DFT results

compound & case & theory & remark & infrared intensity (per cell, field normal to the surface) [km/mol] \\
\hline
clean 2×1-reconstructed Si(001) surface & band of the scissor of PH2 bonded to Si (one mode per cell) at the reacting site after the step PH3(g) → PH2* + H* (at the two atoms of one dimer (bare Si and bare C)), 2.4 nm² cell & r2SCAN+rVV10 & not checked against measurements; the product may have lower forms & 2.3 \\
low-cristobalite SiO$_2$(101) (single-silanol coverage: 4.9 nm⁻²) & band of the torsion of OH bonded to Si (one mode per cell) at the reacting site after the step O-H* + HfCp(NMe2)3 → O-Hf(NMe2)3* + CpH, 1.6 nm² cell & rev-vdW-DF2 & not checked against measurements; the product may have lower forms & 16 \\
a-HfO$_2$ terminated by OH at an areal density of 6.7 nm⁻² & band of the antisymmetric Hf-O stretch of O bonded to two Hf (one mode per cell) at the reacting site before the step O-HfCl3* + H2O → O-HfCl2(OH)* + HCl (earlier: HfCl4 binds at O-H and loses Cl as HCl), 1.2 nm² cell & DFT-PBEsol & not checked against measurements; one small patch, and a learned potential made the glass & 27 \\
Ru(0001), with a quarter layer of O in hcp hollows (2×2) & band of the symmetric Ru-C stretch of CH2 bonded to C and two Ru (mixed with the skeletal bend at CH2 bonded to C and two Ru; one mode per cell) at the reacting site after the step ZnEt2 → ZnEt* + Et*, 1.0 nm² cell & r2SCAN+rVV10 & not checked against measurements; the product may have lower forms & 0.0 \\
β-Si$_3$N$_4$(0001) surface terminated with 6.0 NH$_2$ and 6.0 NH per nm² & band of the bend of NH bonded to two Si (mixed with the antisymmetric Si-N stretch of NH bonded to two Si; the 2nd highest in wavenumber of 3 such; one mode per cell) at the reacting site after the step N-HfCl3* + NH3 → N-HfCl2(NH2)* + HCl (earlier: HfCl4 binds at N-H and loses Cl as HCl), 1.5 nm² cell & r2SCAN+rVV10 & not checked against measurements; the product may have lower forms & 3.2 \\
bare Mo(110) & band of the in-plane vibration of H bonded to three Mo (the lower in wavenumber of 2 such; one mode per cell) at the reacting site after the step N2H4 → NHNH2* + H* (N2H4 dissociates at a bond to H), 1.1 nm² cell & r2SCAN+rVV10 & not checked against measurements; the product may have lower forms & 0.0 \\
amorphous InGaZnO4 with 6.9 OH per nm² & band of the Ga-O stretch of O bonded to Ga and Mo (mixed with the Mo-O stretch of O bonded to Ga and Mo; one mode per cell) at the reacting site after the step O-MoO2Cl* + H2O → O-MoO2(OH)* + HCl (earlier: MoO2Cl2 binds at O-H and loses Cl as HCl), 1.2 nm² cell & rev-vdW-DF2 & not checked against measurements; one small patch, and a learned potential made the glass; the product may have lower forms & 9.7 \\